Crystal, System, Method, Remark, Result
aluminium arsenide, As monovacancy next to a substitutional O impurity at the As site, HSE06 hybrid DFT, the host may rearrange around O_As–v_As(+1); O_As–v_As can rearrange into a lower defect, binding energy Eb (energy released on pairing) for O_As^• + V_As^× → (O_As–V_As)^• 0.94 eV
elemental silicon, As on a lattice site next to As on a lattice site, HSE06 hybrid DFT, -, binding energy Eb (energy released on pairing) for As_Si^• + As_Si^• → (As_Si–As_Si)^•• -0.72 eV; binding energy Eb (energy released on pairing) for As_Si^• + As_Si^• + e⁻ → (As_Si–As_Si)^• -0.14 eV; binding energy Eb (energy released on pairing) for As_Si^• + As_Si^• + 2 e⁻ → (As_Si–As_Si)^× 0.16 eV